First-principles data

compound & space group & method & calculated VBM–CBM gap [eV] \\
\hline
lead dithiocyanate & C2/c & HSE06 & 3.4 \\
Li$_2$AgPdF$_6$ & P1 & r²SCAN & 0.9 \\
Ni$_5$Se$_8$ & F$\bar{4}$3m & HSE06 & 0.0 \\
CdIn$_4$P$_4$Se & R3m & HSE06 & 1.2 \\
Rb2ThO3 & C2/m & HSE06 & 4.8 \\
K$_2$LiGdCl$_6$ & Fm$\bar{3}$m & HSE06 & 6.2 \\
Na$_3$Tl$_3$SnCl$_8$ & R$\bar{3}$m & HSE06 & 3.1 \\
Fe$_3$Al$_5$O$_{12}$ & C2/m & HSE06 & 3.7 \\
La2IrS5 & Pbam & HSE06 & 0.0 \\
NiPd$_2$Se$_6$ & C2/m & HSE06 & 0.0 \\
Mn$_2$AsP & Pmmn & r²SCAN & 0.0 \\
CrNbS4 & P2/m & HSE06 & 0.0 \\